Calculated properties

We ran transition-state theory on r2SCAN+rVV10 on the reaction O-[C4H12NSi]* + WCl5 → O-WCl4* + [C4H12NSi]Cl at a full inhibitor layer of bis(dimethylamino)dimethylsilane (bound by SiMe2(NMe2)2 + H* → SiC4H12N* + C2H7N; 2.1 per nm²) on amorphous SiO2 with 4.1 OH per nm² (1.45 nm² cell, gas at 10 Pa) (remark: not checked against measurements; one patch of a glass that a learned potential made; the slab has a lower form; with estimated vibrations) and found that its log10 of the net rate per site in s⁻¹ at 250 °C, for this reaction in the absence of competing ones is -19.3, its log10 of the net rate per site in s⁻¹ at 400 °C, for this reaction in the absence of competing ones is -15.1 and its log10 of the net rate per site in s⁻¹ at 550 °C, for this reaction in the absence of competing ones is -12.3. We ran transition-state theory on optB88-vdW//r2SCAN+rVV10 on the reaction [C4H10O3P]* + Ru(tmm)(CO)3 → [C4H10O3P]Ru(tmm)(CO)2* + CO (Ru(tmm)(CO)3 = tricarbonyl(trimethylenemethane)ruthenium) at a full inhibitor layer of butylphosphonic acid (bound by BuPO3H2 → PC4H10O3* + ½ H2; 5.6 per nm²), less one molecule per cell, on bare TiN(100) (1.78 nm² cell, gas at 10 Pa) (remark: not checked against measurements; from a constrained structure, not a true saddle; the final products' energy is unknown; with estimated vibrations) and found that its log10 of the net rate per site in s⁻¹ at 150 °C, for this reaction in the absence of competing ones is -43.1, its log10 of the net rate per site in s⁻¹ at 250 °C, for this reaction in the absence of competing ones is -35.3 and its log10 of the net rate per site in s⁻¹ at 350 °C, for this reaction in the absence of competing ones is -30.0. We ran transition-state theory on HSE06-D3(BJ)//r2SCAN+rVV10 on the reaction butanal → C4H7O* + H* (as an enolate) on amorphous Al2O3 surface with an OH density of 7.2 nm⁻² (1.11 nm² cell, gas at 10 Pa) (remark: r2SCAN+rVV10 missed its lab check on sticking probabilities; a by-product's leaving isn't counted; includes a surface proton's move; one patch of a glass that a learned potential made; the product can fall back, so it assumes a further step that takes 1 s; the slab has a lower form; with estimated vibrations) and found that its log10 of the net rate per site in s⁻¹ at 150 °C, for this reaction in the absence of competing ones is -10.3, its log10 of the net rate per site in s⁻¹ at 250 °C, for this reaction in the absence of competing ones is -11.2, its log10 of the net rate per site in s⁻¹ at 350 °C, for this reaction in the absence of competing ones is -11.7 and its log10 of the net rate per site in s⁻¹ at 450 °C, for this reaction in the absence of competing ones is -12.2. When the reaction O-H* + HfCp2Cl2 → O-Hf(C5H5)2Cl* + HCl (HfCp2Cl2 = dichlorobis(cyclopentadienyl)hafnium) at a full inhibitor layer of acetylacetone (enol) (bound by Hacac + OH* → C5H7O2* + H2O; 3.3 per nm²), less one molecule per cell, on amorphous HfO2 surface with an OH density of 6.7 nm⁻² (1.19 nm² cell, gas at 10 Pa) is calculated with transition-state theory on rev-vdW-DF2//r2SCAN+rVV10 (remark: not checked against measurements; a higher saddle may lie on the way; a spectator ligand has slipped on or left its metal; from a constrained structure, not a true saddle; one patch of a glass that a learned potential made; the true top may be higher; with estimated vibrations), the log10 of the net rate per site in s⁻¹ at 150 °C, for this reaction in the absence of competing ones is -33.0, the log10 of the net rate per site in s⁻¹ at 250 °C, for this reaction in the absence of competing ones is -26.8 and the log10 of the net rate per site in s⁻¹ at 350 °C, for this reaction in the absence of competing ones is -22.5. We ran transition-state theory on rev-vdW-DF2//r2SCAN+rVV10 on the reaction [I]* + Ru(EtCp)2 → EtCp* + [I]Ru(EtCp) (Ru(EtCp)2 = bis(ethylcyclopentadienyl)ruthenium) at a full inhibitor layer of iodoethane (bound by EtI → C2H5* + I*; 2.7 per nm²), less one molecule per cell, on bare Cu(111) (1.48 nm² cell, gas at 10 Pa) (remark: not checked against measurements; an unconfirmed saddle; with estimated vibrations) and found that its log10 of the net rate per site in s⁻¹ at 150 °C, for this reaction in the absence of competing ones is -27.7, its log10 of the net rate per site in s⁻¹ at 250 °C, for this reaction in the absence of competing ones is -21.8 and its log10 of the net rate per site in s⁻¹ at 350 °C, for this reaction in the absence of competing ones is -17.9. When the reaction [C2H5S]* + MoO2Cl2 → Cl* + [C2H5S]MoO2Cl* at a full inhibitor layer of ethanethiol (bound by EtSH → C2H5S* + ½ H2; 5.9 per nm²) on bare Mo(110) slab (1.54 nm² cell, gas at 10 Pa) is calculated with transition-state theory on optB88-vdW//r2SCAN+rVV10 (remark: not checked against measurements; from a constrained structure, not a true saddle; its electronic state is in doubt; the adsorbed precursor is ionized, so this holds only at about one per cell; the product can fall back, so it assumes a further step that takes 1 s; the top may be a constrained point on the way into the layer; with estimated vibrations), the log10 of the net rate per site in s⁻¹ at 250 °C, for this reaction in the absence of competing ones is -3.4, the log10 of the net rate per site in s⁻¹ at 400 °C, for this reaction in the absence of competing ones is -5.6 and the log10 of the net rate per site in s⁻¹ at 550 °C, for this reaction in the absence of competing ones is -7.2. We ran transition-state theory on optB88-vdW//r2SCAN+rVV10 on the reaction N-H* + MoO2Cl2 → N-MoO2Cl* + HCl at a full inhibitor layer of 2,2,6,6-tetramethyl-3,5-heptanedione (enol) (bound by Hthd + NH2* → C11H19O2* + NH3; 1.7 per nm²), less one molecule per cell, on amorphous Si3N4 with 4.3 NH2 and 4.3 NH per nm² (1.16 nm² cell, gas at 10 Pa) (remark: not checked against measurements; its edge-sharing tetrahedra may be unusually reactive; one patch of a glass that a learned potential made; the reference layer relaxed to a lower form; the slab has a lower form; with estimated vibrations) and found that its log10 of the net rate per site in s⁻¹ at 250 °C, for this reaction in the absence of competing ones is 1.5, its log10 of the net rate per site in s⁻¹ at 400 °C, for this reaction in the absence of competing ones is 1.1 and its log10 of the net rate per site in s⁻¹ at 550 °C, for this reaction in the absence of competing ones is 0.9. We ran transition-state theory on r2SCAN+rVV10 on the reaction Hf(OiPr)4 → Hf(OiPr)3* + OiPr* (Hf(OiPr)4 = tetraisopropoxohafnium) at a full inhibitor layer of acetylacetone (enol) (bound by Hacac → C5H7O2* + ½ H2; 2.7 per nm²) on bare W(110) slab (1.48 nm² cell, gas at 10 Pa) (remark: not checked against measurements; an unconfirmed saddle; the product can fall back, so it assumes a further step that takes 1 s; with estimated vibrations) and found that its log10 of the net rate per site in s⁻¹ at 150 °C, for this reaction in the absence of competing ones is -31.1, its log10 of the net rate per site in s⁻¹ at 250 °C, for this reaction in the absence of competing ones is -28.8 and its log10 of the net rate per site in s⁻¹ at 350 °C, for this reaction in the absence of competing ones is -27.2. We ran transition-state theory on optB88-vdW//r2SCAN+rVV10 on the reaction Ru(PhEt)(Et-chd·H)* + H2 → Ru(Et-chd·H)(H2)* + PhEt on Cu2O(100) with 5.6 bridging OH per nm² (a model of copper's native oxide), carrying the product of O-H* + Ru(PhEt)(Et-chd) → O-Ru(PhEt)(Et-chd·H)* (1.43 nm² cell, gas at 10 Pa) (remark: not checked against measurements; a lower path may exist; from a constrained structure, not a true saddle; with estimated vibrations) and found that its log10 of the net rate per site in s⁻¹ at 150 °C, for this reaction in the absence of competing ones is -5.5, its log10 of the net rate per site in s⁻¹ at 250 °C, for this reaction in the absence of competing ones is -3.7, its log10 of the net rate per site in s⁻¹ at 350 °C, for this reaction in the absence of competing ones is -2.5 and its log10 of the net rate per site in s⁻¹ at 450 °C, for this reaction in the absence of competing ones is -1.6. We ran transition-state theory on r2SCAN+rVV10 on the reaction O-H* + MoO2Cl2 → O-MoO2Cl* + HCl at a full inhibitor layer of butanethiol (bound by BuSH + OH* → C4H9S* + H2O; 4.1 per nm²), less one molecule per cell, on amorphous MoO3 surface bearing 4.1 OH groups per square nanometer, a model of the native oxide on Mo metal (1.46 nm² cell, gas at 10 Pa) (remark: not checked against measurements; one patch of a glass that a learned potential made; with estimated vibrations) and found that its log10 of the net rate per site in s⁻¹ at 250 °C, for this reaction in the absence of competing ones is 0.9, its log10 of the net rate per site in s⁻¹ at 400 °C, for this reaction in the absence of competing ones is 0.8 and its log10 of the net rate per site in s⁻¹ at 550 °C, for this reaction in the absence of competing ones is 0.7. We ran transition-state theory on rev-vdW-DF2//r2SCAN+rVV10 on the reaction C4H9S* → C4H8 + SH* at a full inhibitor layer of butanethiol (bound by BuSH → C4H9S* + ½ H2; 5.7 per nm²) on bare Ru(0001) slab (1.57 nm² cell) (remark: r2SCAN+rVV10 missed its lab check on layers' densities and losses; a lower path may exist; the loss may only thin the layer; the product isn't quite the equation's; with estimated vibrations) and found that its log10 of the net rate per site in s⁻¹ at 150 °C, for this reaction in the absence of competing ones is -5.3, its log10 of the net rate per site in s⁻¹ at 250 °C, for this reaction in the absence of competing ones is -1.8, its log10 of the net rate per site in s⁻¹ at 350 °C, for this reaction in the absence of competing ones is 0.6 and its log10 of the net rate per site in s⁻¹ at 450 °C, for this reaction in the absence of competing ones is 2.3. When the reaction Si-H* + BuPO3H2 → Si-O2P(OH)Bu* + H2 (BuPO3H2 = butylphosphonic acid) on Si(100)-(2×1):H with one H per dimer atom (1.18 nm² cell, gas at 10 Pa) is calculated with transition-state theory on r2SCAN+rVV10 (remark: this method missed its lab check on sticking probabilities), the log10 of the net rate per site in s⁻¹ at 150 °C, for this reaction in the absence of competing ones is -4.0, the log10 of the net rate per site in s⁻¹ at 250 °C, for this reaction in the absence of competing ones is -3.8, the log10 of the net rate per site in s⁻¹ at 350 °C, for this reaction in the absence of competing ones is -3.6 and the log10 of the net rate per site in s⁻¹ at 450 °C, for this reaction in the absence of competing ones is -3.5. We ran transition-state theory on ωB97M-V//r2SCAN+rVV10 on the reaction [C2H5O]* + MoO2Cl2 → Cl* + [C2H5O]MoO2Cl at a full inhibitor layer of ethanol (bound by EtOH + OH* → C2H5O* + H2O; 4.5 per nm²) on hydroxylated monoclinic ZrO2(-111), with 4.5 bridging OH per nm² (1.33 nm² cell, gas at 10 Pa) (remark: not checked against measurements; no saddle was found; other bonds change too; the products lie above the transition state; with estimated vibrations) and found that its log10 of the net rate per site in s⁻¹ at 250 °C, for this reaction in the absence of competing ones is 0.1, its log10 of the net rate per site in s⁻¹ at 400 °C, for this reaction in the absence of competing ones is 4.0 and its log10 of the net rate per site in s⁻¹ at 550 °C, for this reaction in the absence of competing ones is 4.1. When the reaction Ru(tmm)(CO)3 → Ru(tmm)(CO)2* + CO (Ru(tmm)(CO)3 = tricarbonyl(trimethylenemethane)ruthenium) at a full inhibitor layer of bis(dimethylamino)dimethylsilane (bound by SiMe2(NMe2)2 + H* → SiC4H12N* + C2H7N; 1.9 per nm²), less one molecule per cell, on disordered RuO2/Ru(0001) with 3.8 OH nm⁻², a stand-in for ruthenium's native oxide (1.57 nm² cell, gas at 10 Pa) is calculated with transition-state theory on optB88-vdW//r2SCAN+rVV10 (remark: not checked against measurements; an unconfirmed saddle; its electronic state is in doubt; one patch of a glass that a learned potential made; with estimated vibrations), the log10 of the net rate per site in s⁻¹ at 150 °C, for this reaction in the absence of competing ones is -8.0, the log10 of the net rate per site in s⁻¹ at 250 °C, for this reaction in the absence of competing ones is -6.7 and the log10 of the net rate per site in s⁻¹ at 350 °C, for this reaction in the absence of competing ones is -5.8. When the reaction O-H* + RuCpEt(CO)2 → O-Ru(C5H5)(CO)2* + C2H6 (RuCpEt(CO)2 = dicarbonyl(cyclopentadienyl)(ethyl)ruthenium) on amorphous TiO2 surface with an OH density of 4.1 nm⁻² (1.46 nm² cell, gas at 10 Pa) is calculated with transition-state theory on rev-vdW-DF2//r2SCAN+rVV10 (remark: this method missed its lab check on sticking probabilities; one patch of a glass that a learned potential made), the log10 of the net rate per site in s⁻¹ at 150 °C, for this reaction in the absence of competing ones is -3.7, the log10 of the net rate per site in s⁻¹ at 250 °C, for this reaction in the absence of competing ones is -3.3, the log10 of the net rate per site in s⁻¹ at 350 °C, for this reaction in the absence of competing ones is -3.0 and the log10 of the net rate per site in s⁻¹ at 450 °C, for this reaction in the absence of competing ones is -2.8. We ran transition-state theory on HSE06-D3(BJ)//r2SCAN+rVV10 on the reaction BuPO3H2 → PC4H10O3* + H* (BuPO3H2 = butylphosphonic acid) on AlN(0001), with NH2 on three in four of the top Al atoms and NH3 on the rest (1.00 nm² cell, gas at 10 Pa) (remark: r2SCAN+rVV10 missed its lab check on sticking probabilities; no saddle was found; the polar slab has an unscreened field; the product can fall back, so it assumes a further step that takes 1 s) and found that its log10 of the net rate per site in s⁻¹ at 150 °C, for this reaction in the absence of competing ones is 2.2, its log10 of the net rate per site in s⁻¹ at 250 °C, for this reaction in the absence of competing ones is -1.2, its log10 of the net rate per site in s⁻¹ at 350 °C, for this reaction in the absence of competing ones is -3.6 and its log10 of the net rate per site in s⁻¹ at 450 °C, for this reaction in the absence of competing ones is -5.2. When the reaction Hf(NMe2)4 → Hf(NMe2)3* + NMe2* (Hf(NMe2)4 = tetrakis(dimethylamido)hafnium) on bare C54-TiSi2(001) (1.57 nm² cell, gas at 10 Pa) is calculated with transition-state theory on r2SCAN+rVV10 (remark: this method missed its lab check on sticking probabilities; the product can fall back, so it assumes a further step that takes 1 s; the slab has a lower form), the log10 of the net rate per site in s⁻¹ at 150 °C, for this reaction in the absence of competing ones is 2.3, the log10 of the net rate per site in s⁻¹ at 250 °C, for this reaction in the absence of competing ones is 2.0, the log10 of the net rate per site in s⁻¹ at 350 °C, for this reaction in the absence of competing ones is 1.9 and the log10 of the net rate per site in s⁻¹ at 450 °C, for this reaction in the absence of competing ones is 1.7.